Computed values

tetragonal Sc2TiAuN (P4/mmm) / r2SCAN / bare Drude plasma energy: 2.87 eV / lowest principal unscreened plasma frequency: 2.48 eV / lowest plasmon energy ħω_pl: 13.43 eV / solar-weighted absorptance of an optically thick sample: 51 % / luminous transmittance T_lum for a 10 nm thin film: 25 % / spectral width of the hyperbolic regime: 0.00 eV
tetragonal CoGaSn2Te (P4/mmm) / r2SCAN / bare Drude plasma energy: 1.66 eV / lowest principal unscreened plasma frequency: 1.49 eV / lowest plasmon energy ħω_pl: 15.04 eV / solar-weighted absorptance of an optically thick sample: 44 % / luminous transmittance T_lum for a 10 nm thin film: 9 % / spectral width of the hyperbolic regime: 0.00 eV
ZrSb2 (Pnnm) / r2SCAN / bare Drude plasma energy: 1.63 eV / lowest principal unscreened plasma frequency: 1.22 eV / lowest plasmon energy ħω_pl: 16.79 eV / solar-weighted absorptance of an optically thick sample: 46 % / luminous transmittance T_lum for a 10 nm thin film: 20 % / spectral width of the hyperbolic regime: 0.00 eV
orthorhombic Rh5Ga2As (Pbam) / r2SCAN / bare Drude plasma energy: 2.62 eV / lowest principal unscreened plasma frequency: 2.24 eV / lowest plasmon energy ħω_pl: 20.67 eV / solar-weighted absorptance of an optically thick sample: 41 % / luminous transmittance T_lum for a 10 nm thin film: 17 % / spectral width of the hyperbolic regime: 0.00 eV
tetragonal Rh5Ga4Ge (P4/mmm) / r2SCAN / bare Drude plasma energy: 4.61 eV / lowest principal unscreened plasma frequency: 4.39 eV / lowest plasmon energy ħω_pl: 19.85 eV / solar-weighted absorptance of an optically thick sample: 44 % / luminous transmittance T_lum for a 10 nm thin film: 28 % / spectral width of the hyperbolic regime: 0.00 eV
rhombohedral Hf2GaC (R3m) / r2SCAN / bare Drude plasma energy: 4.15 eV / lowest principal unscreened plasma frequency: 1.67 eV / lowest plasmon energy ħω_pl: 17.87 eV / solar-weighted absorptance of an optically thick sample: 47 % / luminous transmittance T_lum for a 10 nm thin film: 34 % / spectral width of the hyperbolic regime: 0.14 eV
orthorhombic Cu6SnSi (Pmm2) / r2SCAN / bare Drude plasma energy: 6.78 eV / lowest principal unscreened plasma frequency: 6.32 eV / lowest plasmon energy ħω_pl: 15.65 eV / solar-weighted absorptance of an optically thick sample: 32 % / luminous transmittance T_lum for a 10 nm thin film: 24 % / spectral width of the hyperbolic regime: 0.00 eV
MgCu2Zn10 (Fmmm) / r2SCAN / bare Drude plasma energy: 6.54 eV / lowest principal unscreened plasma frequency: 5.77 eV / lowest plasmon energy ħω_pl: 12.12 eV / plasmonic figure of merit −ε′/ε″ at 633 nm: 0.99 / solar-weighted absorptance of an optically thick sample: 20 % / luminous transmittance T_lum for a 10 nm thin film: 15 %
Sc3PdCu2Al3 (P-62m) / r2SCAN / bare Drude plasma energy: 4.02 eV / lowest principal unscreened plasma frequency: 3.03 eV / lowest plasmon energy ħω_pl: 14.52 eV / plasmonic figure of merit −ε′/ε″ at 633 nm: 0.14 / solar-weighted absorptance of an optically thick sample: 42 % / luminous transmittance T_lum for a 10 nm thin film: 24 %
tetragonal Sr2Ir3CuGe4 (P-4m2) / r2SCAN / bare Drude plasma energy: 3.96 eV / lowest principal unscreened plasma frequency: 2.32 eV / lowest plasmon energy ħω_pl: 15.30 eV / plasmonic figure of merit −ε′/ε″ at 633 nm: 0.78 / solar-weighted absorptance of an optically thick sample: 36 % / luminous transmittance T_lum for a 10 nm thin film: 38 %
tetragonal NiPtZnAl (P4mm) / r2SCAN / bare Drude plasma energy: 6.04 eV / lowest principal unscreened plasma frequency: 5.37 eV / lowest plasmon energy ħω_pl: 17.48 eV / plasmonic figure of merit −ε′/ε″ at 633 nm: 0.44 / solar-weighted absorptance of an optically thick sample: 36 % / luminous transmittance T_lum for a 10 nm thin film: 38 %
La3NiAl5 (P-62m) / r2SCAN / bare Drude plasma energy: 2.41 eV / lowest principal unscreened plasma frequency: 2.33 eV / lowest plasmon energy ħω_pl: 12.98 eV / solar-weighted absorptance of an optically thick sample: 43 % / luminous transmittance T_lum for a 10 nm thin film: 19 % / spectral width of the hyperbolic regime: 0.00 eV
La2Ir3ZnSb4 (P-4m2) / r2SCAN / bare Drude plasma energy: 3.95 eV / lowest principal unscreened plasma frequency: 2.52 eV / lowest plasmon energy ħω_pl: 15.31 eV / solar-weighted absorptance of an optically thick sample: 49 % / luminous transmittance T_lum for a 10 nm thin film: 33 % / spectral width of the hyperbolic regime: 0.00 eV
tetragonal Y2ScCu2 (P4/mbm) / r2SCAN / bare Drude plasma energy: 2.50 eV / lowest principal unscreened plasma frequency: 2.24 eV / lowest plasmon energy ħω_pl: 2.56 eV / optical transparency window width ΔE above the plasmon: 0.00 eV / plasmonic figure of merit −ε′/ε″ at 633 nm: 0.79 / solar-weighted absorptance of an optically thick sample: 39 %
tetragonal Sr2PdPt3Al4 (P-4m2) / r2SCAN / bare Drude plasma energy: 4.61 eV / lowest principal unscreened plasma frequency: 3.45 eV / lowest plasmon energy ħω_pl: 12.16 eV / plasmonic figure of merit −ε′/ε″ at 633 nm: 0.82 / solar-weighted absorptance of an optically thick sample: 31 % / luminous transmittance T_lum for a 10 nm thin film: 34 %
Sr5MgZn4 (P4/mmm) / r2SCAN / bare Drude plasma energy: 4.42 eV / lowest principal unscreened plasma frequency: 4.31 eV / lowest plasmon energy ħω_pl: 9.30 eV / plasmonic figure of merit −ε′/ε″ at 633 nm: 0.56 / solar-weighted absorptance of an optically thick sample: 32 % / luminous transmittance T_lum for a 10 nm thin film: 39 %
orthorhombic La2Al3 (Cmce) / r2SCAN / bare Drude plasma energy: 3.35 eV / lowest principal unscreened plasma frequency: 2.05 eV / lowest plasmon energy ħω_pl: 12.30 eV / solar-weighted absorptance of an optically thick sample: 40 % / luminous transmittance T_lum for a 10 nm thin film: 19 % / spectral width of the hyperbolic regime: 0.00 eV
Ca2Ag3ZnGa4 (P-4m2) / r2SCAN / bare Drude plasma energy: 6.23 eV / lowest principal unscreened plasma frequency: 5.52 eV / lowest plasmon energy ħω_pl: 11.55 eV / plasmonic figure of merit −ε′/ε″ at 633 nm: 1.1 / solar-weighted absorptance of an optically thick sample: 26 % / luminous transmittance T_lum for a 10 nm thin film: 36 %
tetragonal Sr2Au4InSn3 (P-4m2) / r2SCAN / bare Drude plasma energy: 5.33 eV / lowest principal unscreened plasma frequency: 4.93 eV / lowest plasmon energy ħω_pl: 11.64 eV / plasmonic figure of merit −ε′/ε″ at 633 nm: 0.41 / solar-weighted absorptance of an optically thick sample: 37 % / luminous transmittance T_lum for a 10 nm thin film: 32 %
tetragonal MnCo3 (I4/mmm) / r2SCAN / bare Drude plasma energy: 6.05 eV / lowest principal unscreened plasma frequency: 5.81 eV / lowest plasmon energy ħω_pl: 7.37 eV / plasmonic figure of merit −ε′/ε″ at 633 nm: 0.29 / solar-weighted absorptance of an optically thick sample: 36 % / luminous transmittance T_lum for a 10 nm thin film: 24 %
cubic perovskite BaNbO3 (Pm-3m) / r2SCAN / bare Drude plasma energy: 4.67 eV / lowest plasmon energy ħω_pl: 2.12 eV / optical transparency window width ΔE above the plasmon: 0.56 eV / plasmonic figure of merit −ε′/ε″ at 633 nm: 3.3 / solar-weighted absorptance of an optically thick sample: 38 % / luminous transmittance T_lum for a 10 nm thin film: 97 %
TaRh2 (Pnma) / r2SCAN / bare Drude plasma energy: 2.74 eV / lowest principal unscreened plasma frequency: 2.49 eV / lowest plasmon energy ħω_pl: 11.37 eV / solar-weighted absorptance of an optically thick sample: 44 % / luminous transmittance T_lum for a 10 nm thin film: 19 % / spectral width of the hyperbolic regime: 0.00 eV
Ru3Ga2Ge (Cmmm) / r2SCAN / bare Drude plasma energy: 6.65 eV / lowest principal unscreened plasma frequency: 6.00 eV / lowest plasmon energy ħω_pl: 1.72 eV / optical transparency window width ΔE above the plasmon: 0.00 eV / solar-weighted absorptance of an optically thick sample: 40 % / luminous transmittance T_lum for a 10 nm thin film: 36 %
orthorhombic Ba2SrPd (Immm) / r2SCAN+rVV10 / bare Drude plasma energy: 1.88 eV / lowest principal unscreened plasma frequency: 1.81 eV / lowest plasmon energy ħω_pl: 6.75 eV / plasmonic figure of merit −ε′/ε″ at 633 nm: 0.44 / solar-weighted absorptance of an optically thick sample: 45 % / luminous transmittance T_lum for a 10 nm thin film: 48 %